Simulation summary

LiInGeS4 (I-4) by PBEsol+D3 -> m_e* 0.35 m_0
Sr2CN2H2 (P-3m1) by AM05 -> m_e* 0.69 m_0
SrLu2HfO6 (R-3), (0001) in-plane biaxial strain of +2%, no out-of-plane cell relaxation by DFT-PBEsol -> m_e* 0.42 m_0
WSBr4 (P-1) by HSE06+D3(BJ) -> m_e* 3.70 m_0
Ca3HfTiMnO9 (P3m1) by mBJ (remark: doubtful) -> m_e* 1.02 m_0
vacancy-ordered double perovskite Rb2SeBr6 (Fm-3m), -2.4% [111] uniaxial strain by DFT (LDA) (remark: doubtful) -> m_e* 0.41 m_0
Ba2ScBiPb2O9 (Cmmm), at the lattice parameters of Ba2ScBiTi2O9 by DFT-r2SCAN -> m_e* 0.43 m_0
NaGaS2 (I-42d) by SCAN -> m_e* 0.31 m_0
RaMgBiH (P3m1) by WC -> m_e* 0.22 m_0
ZnMoO4 (I41/a) by DFT-PBEsol -> m_e* 0.99 m_0
Pb3MoO6 (C2/m), -1% biaxial strain in the (001) plane by DFT-PBEsol -> m_e* 0.60 m_0
C5FeS5 (C2/c) by r²SCAN+rVV10 -> m_e* 2.96 m_0
alpha-PbO (P4/nmm), +1% uniaxial strain along [100] by DFT (LDA) -> m_e* 0.30 m_0
CdSnO3 (R-3c) by DFT-r2SCAN -> m_e* 0.18 m_0
AgAlSiTe4 (I-4), +0.8% [001] uniaxial strain by DFT (LDA) -> m_e* 0.49 m_0
AsCl5 (C2/m), at a pressure of 0.5 GPa by r²SCAN+D3(BJ) -> m_e* 0.50 m_0
Al8P5Bi3 (Amm2) by mTASK -> m_e* 0.30 m_0
SrCu6F8 (R-3), ε_biax = +2.25% in the (0001) plane by DFT-r2SCAN -> m_e* 1.05 m_0
Li2TeS4 (I-42m) by optPBE-vdW -> m_e* 1.57 m_0
Ca2AlBiO6 (R3) by DFT-PBEsol -> m_e* 0.61 m_0
C2N2Te (Cmce) by HSE06+D3 -> m_e* 1.14 m_0
SrCaSnPbTe4 (P2/m), +3% uniaxial strain along [010] by DFT-HSE06 -> m_e* 0.21 m_0
C6H14P4O4Te2 (P-1), ε_biax = -1.2% in the (001) plane by r²SCAN+D3(BJ) -> m_e* 0.89 m_0
palmierite-type Ba3Nb2O8 (R-3m), +1% biaxial strain in the (0001) plane, other dimensions held by DFT-r2SCAN -> m_e* 0.45 m_0